DFT results

DFT (r2SCAN) run on CuGaSeS in I212121 finished: C44 = 49.0 GPa, C55 = 47.1 GPa, C66 = 50.0 GPa
r2SCAN+rVV10 run on anorpiment (As2S3) in P-1 finished: C44 = 8.1 GPa, C55 = 0.8 GPa, C66 = 17.3 GPa, C14 = 0.3 GPa, C15 = 1.5 GPa, C16 = -0.4 GPa
DFT (r2SCAN) run on ZnInGa3 in I4mm finished: C11 = 78.7 GPa, C12 = 45.8 GPa, C13 = 38.7 GPa, C33 = 109 GPa, C44 = 21.1 GPa, C66 = 10.1 GPa
DFT (r2SCAN) run on BaMg4Cu in Pmma finished: C11 = 52.6 GPa, C12 = 25.2 GPa, C13 = 20.0 GPa, C22 = 45.3 GPa, C23 = 22.2 GPa, C33 = 35.9 GPa
DFT (r2SCAN) run on ScRhPtIn in I-4m2 finished: C11 = 232 GPa, C12 = 124 GPa, C13 = 132 GPa, C33 = 236 GPa, C44 = 88.5 GPa, C66 = 103 GPa
DFT (r2SCAN) run on triniobium germanide in P4_2/n finished: C11 = 261 GPa, C12 = 173 GPa, C13 = 130 GPa, C33 = 280 GPa, C44 = 74.6 GPa, C66 = 85.9 GPa
r2SCAN+U run on Sr3Cr(BO3)3 in R-3 finished: C15 = 12.5 GPa
r2SCAN+rVV10 run on ordered SnSe1.5S0.5 in P-1 finished: C24 = -0.2 GPa, C25 = 8.1 GPa, C26 = 0.4 GPa, C34 = -0.1 GPa, C35 = 23.3 GPa, C36 = 0.3 GPa